Simulation summary

GGA-PBEsol run on Na₇O₂(PO₄) (space group P2₁3) finished: calculated smallest direct gap = 2.06 eV